First-principles data

triclinic Cu8Te6F9 [P1, #1], spin polarisation off / r2SCAN+rVV10 / volume: 18 Å³ per atom
CoBeB [Pna21] / DFT (r2SCAN) / volume: 8 Å³ per atom